amorphous indium gallium zinc oxide with an atomic ratio of In:Ga:Zn = 3:2:1, Ga atom (neighbours O at 1.82, 1.88 and 1.94 Å; H at 1.52 Å; nearest metal Zn at 2.77 Å; 1.52 Å from the defect) at an O vacancy holding one H (charge -1; as H on metal; the missing O was bonded to 1 In, 1 Ga and 1 Zn; nearest metals In at 1.7 Å, Ga at 1.8 Å, Ga at 2.7 Å, Ga at 3.1 Å and In at 3.7 Å) / LAK on r²SCAN geometries (remark: such values missed their lab check; a learned potential made the glass; metals trap two of the electrons, and in HSE06 such forms are almost never as stable as charge +1; includes a lasting rearrangement of the glass) / ⁷¹Ga C_Q -37.8 MHz / quadrupolar asymmetry parameter η_Q 0.75
In-Ga-O in the amorphous phase (In:Ga at. ratio 1:5), Ga atom (bonded to 4 O at 1.84 to 1.88 Å) (the higher in coupling of 2 such), quenched structure 8, no defects / LAK on r²SCAN geometries (remark: such values missed their lab check; a learned potential made the glass) / ⁷¹Ga C_Q 10.9 MHz
a-InGaZnO4 cooled at a rate of 3 × 10¹² K/s, Ga atom (with a share of the trapped electrons; neighbours O at 1.89, 1.89 and 1.99 Å; nearest metal Zn at 2.50 Å; 1.43 Å from the defect) at an O vacancy with one H 2.4 Å away (charge -1; as H on metal; the missing O was bonded to 2 Ga and 1 Zn; the metals nearest to the vacant site are Zn at 1.4 Å, Ga at 1.4 Å, Ga at 2.0 Å, Zn at 3.4 Å and Zn at 3.7 Å) / r²SCAN (remark: such values missed their lab check; a learned potential made the glass; it may ionize in a larger cell; metals trap two of the electrons, and in HSE06 such forms are almost never as stable as charge +1) / ⁷¹Ga C_Q -23.8 MHz / quadrupolar asymmetry parameter η_Q 0.74
amorphous Ga2O3, Ga atom (bonded to 6 O; to 5 O without the defect; 3.90 Å from the defect) at interstitial H (charge -1; as H on metal; nearest metals Ga at 1.5 Å, Ga at 2.2 Å, Ga at 2.7 Å, Ga at 2.8 Å and Ga at 2.9 Å) / LAK on r²SCAN geometries (remark: such values missed their lab check; a learned potential made the glass; usually not the lowest form at this charge) / ⁷¹Ga C_Q -10.7 MHz
amorphous indium gallium zinc oxide with an atomic ratio of In:Ga:Zn = 2:3:1, Ga atom (bonded to 4 O; 3.39 Å from the defect) at interstitial H (charge -1; as a hydroxyl; nearest metals Ga at 2.6 Å, Ga at 2.6 Å, Ga at 2.8 Å, Ga at 3.4 Å and Zn at 3.4 Å) / r²SCAN (remark: such values missed their lab check; a learned potential made the glass; it may ionize in a larger cell; metals trap two of the electrons, and in HSE06 such forms are almost never as stable as charge +1) / ⁷¹Ga C_Q 25.9 MHz / quadrupolar asymmetry parameter η_Q 0.44
amorphous indium gallium zinc oxide with an atomic ratio of In:Ga:Zn = 1:4:1, Ga atom (bonded to 4 O; 3.75 Å from the defect) at an O vacancy holding one H (charge +1; as H on metal; the missing O was bonded to 1 In, 2 Ga and 1 Zn; nearest metals Ga at 1.8 Å, In at 2.3 Å, Ga at 2.8 Å, Zn at 2.9 Å and Zn at 3.2 Å) / r²SCAN (remark: such values missed their lab check; a learned potential made the glass) / ⁷¹Ga C_Q -5.3 MHz / quadrupolar asymmetry parameter η_Q 0.41
Ga-Zn-O in the amorphous phase (Ga:Zn at. ratio 2:1), Ga atom (bonded to 5 O at 1.84 to 2.02 Å), quenched structure 7, no defects / r²SCAN with semicore states (remark: such values missed their lab check; a learned potential made the glass) / ⁷¹Ga C_Q -19.0 MHz
amorphous Ga-Zn oxide (Ga:Zn = 1:1), Ga atom (bonded to 5 O; 3.83 Å from the defect) at an O vacancy holding one H (charge -1; as H on metal; the missing O was bonded to 1 Ga and 3 Zn; nearest metals Zn at 1.7 Å, Ga at 1.7 Å, Zn at 1.8 Å, Zn at 2.1 Å and Zn at 3.7 Å) / r²SCAN (remark: such values missed their lab check; a learned potential made the glass; it may ionize in a larger cell; metals trap two of the electrons) / ⁷¹Ga C_Q 17.5 MHz / quadrupolar asymmetry parameter η_Q 0.63
amorphous indium gallium zinc oxide with an atomic ratio of In:Ga:Zn = 1:2:1, Ga atom (with a share of the trapped electrons; neighbours O at 1.90, 1.93, 2.12 and 2.31 Å; nearest metal Ga at 2.70 Å; 1.53 Å from the defect) at an O vacancy (charge 0; the missing O was bonded to 1 In and 2 Ga; nearest metals Ga at 1.5 Å, Ga at 1.6 Å, In at 2.3 Å, Zn at 2.9 Å and Zn at 2.9 Å) / HSE06 on r²SCAN geometries (remark: such values missed their lab check; a learned potential made the glass) / ⁷¹Ga C_Q 25.5 MHz / quadrupolar asymmetry parameter η_Q 0.39
In-Ga-O in the amorphous phase (In:Ga at. ratio 2:1), Ga atom (bonded to 4 O; 3.27 Å from the defect) at an O vacancy holding one H (charge -1; as H on metal; the missing O was bonded to 3 In and 1 Ga; nearest metals In at 1.9 Å, Ga at 2.1 Å, In at 2.1 Å, In at 2.6 Å and In at 3.3 Å) / HSE06 on r²SCAN geometries (remark: such values missed their lab check; a learned potential made the glass; the structure isn't a minimum in HSE06; it may ionize in a larger cell; metals trap two of the electrons, and in HSE06 such forms are almost never as stable as charge +1) / ⁷¹Ga C_Q 16.1 MHz
Ga-Zn-O in the amorphous phase (Ga:Zn at. ratio 5:1), Ga atom (with a share of the trapped electrons; neighbours O at 1.88, 1.89 and 1.90 Å; nearest metal Ga at 2.51 Å; 2.52 Å from the defect) at interstitial H (charge -1; as a hydroxyl; nearest metals Zn at 2.5 Å, Ga at 2.5 Å, Ga at 2.5 Å, Ga at 2.6 Å and Ga at 2.8 Å) / LAK on r²SCAN geometries (remark: such values missed their lab check; a learned potential made the glass; metals trap two of the electrons; includes a lasting rearrangement of the glass) / ⁷¹Ga C_Q -24.0 MHz / quadrupolar asymmetry parameter η_Q 0.21
In-Ga-O in the amorphous phase (In:Ga at. ratio 1:2), Ga atom (neighbours O at 1.84, 1.99, 2.12 and 2.15 Å; H at 1.58 Å; nearest metal Ga at 2.94 Å; 1.58 Å from the defect) at an O vacancy holding one H (charge +1; as H on metal; the missing O was bonded to 3 Ga; nearest metals Ga at 1.9 Å, Ga at 2.3 Å, Ga at 2.7 Å, Ga at 2.9 Å and Ga at 2.9 Å) / r²SCAN (remark: such values missed their lab check; a learned potential made the glass) / ⁷¹Ga C_Q -39.0 MHz / quadrupolar asymmetry parameter η_Q 0.18
In-Ga-O in the amorphous phase (In:Ga at. ratio 1:1), Ga atom (bonded to 4 O at 1.83 to 1.88 Å) (the 3rd highest in coupling of 3 such), quenched structure 8, no defects / r²SCAN with semicore states (remark: such values missed their lab check; a learned potential made the glass) / ⁷¹Ga C_Q -19.4 MHz
amorphous indium gallium zinc oxide with an atomic ratio of In:Ga:Zn = 1:3:6, Ga atom (bonded to 4 O; 3.09 Å from the defect) at an O vacancy with one H 3.7 Å away (charge -1; as H on metal; the missing O was bonded to 1 Ga and 3 Zn; the metals nearest to the vacant site are Ga at 1.3 Å, Ga at 1.7 Å, Zn at 2.3 Å, Zn at 3.3 Å and Zn at 3.4 Å) / LAK on r²SCAN geometries (remark: such values missed their lab check; a learned potential made the glass; metals trap two of the electrons, and in HSE06 such forms are almost never as stable as charge +1) / ⁷¹Ga C_Q -19.4 MHz
amorphous indium gallium zinc oxide with an atomic ratio of In:Ga:Zn = 1:3:2, Ga atom (bonded to 4 O; 3.76 Å from the defect) at interstitial H (charge -1; as H on metal; nearest metals Ga at 1.8 Å, In at 1.9 Å, Ga at 3.1 Å, Ga at 3.3 Å and Ga at 3.3 Å) / r²SCAN (remark: such values missed their lab check; a learned potential made the glass; usually not the lowest form at this charge; includes a lasting rearrangement of the glass) / ⁷¹Ga C_Q -16.5 MHz / quadrupolar asymmetry parameter η_Q 0.63